tetragonal Zr2Ge (No. 129) by SCAN (remark: doubtful: it includes the strain energy of another functional's geometry) => ΔH_f -0.74 eV/atom
tetragonal HfZrSn2As2 (No. 119) by SevenNet-l3i5 (machine-learned potential) => ΔH_f -0.61 eV/atom